Crystal; Symmetry; System; Functional; Remark; Energy difference ΔE with respect to the I-43d phase [meV per atom]
β-trisilicon tetranitride; P6_3/m; initial structure: P63/m; PW91; doubtful: it includes the strain energy of another functional's geometry; -98.87